Within DFT-HSE06, Al2S5V2 [R3m] is found to have a calculated band gap of 1.80 eV.